First-principles data

With r2SCAN ΔSCF on r2SCAN+rVV10 geometries, we obtain for an O atom (in C4H10O3P; bonded to P, and to Ti of the surface; one of 2 alike) of reacted BuPO3H2 (split into C4H10O3P (on Ti) and H (on Ti)) on pristine TiN(100) (0.56 nm⁻² coverage) (remark: not checked against measurements; other products may be lower) a core-level O 1s binding-energy shift (relative to O bonded to P in gaseous BuPO3H2, after adding the adsorbate-free surface's work function) of -2.47 eV, an initial-state part of the O 1s shift (relative to O bonded to P in gaseous BuPO3H2, after adding the adsorbate-free surface's work function) of -0.04 eV and a final-state (screening) part of the O 1s shift (relative to O bonded to P in gaseous BuPO3H2, after adding the adsorbate-free surface's work function) of -2.43 eV.
Calculations on the reaction H2O* → OH* + H* on Ir(111) precovered with 1.9 (MeCp) per nm² (1.61 nm² cell) with rev-vdW-DF2 yield an O-H separation at the saddle point for the dissociating bond of 1.43 Å, a magnitude of the imaginary frequency at the transition state in the rigid-slab approximation of 1006 cm-1, a transition-state net Bader charge of the adsorbate of -0.24 e and a zero-point vibrational energy correction to the forward reaction barrier of -0.14 eV.